Simulation summary

Q: What does r2SCAN+rVV10 give for the band of the O-H stretch of hydrogen-bonded OH bonded to Si (the 3rd highest in wavenumber of 3 such; one mode per cell) at the reacting site after the step O-H* + Si(nPr)(OMe)3 → O-Si(OMe)3* + C3H8 on α-cristobalite SiO2(101) with 4.9 single silanols per nm² (1.6 nm² cell) (remark: not checked against measurements; the product may have lower forms)?
A: The infrared band strength per cell for out-of-plane polarisation is 260 km/mol.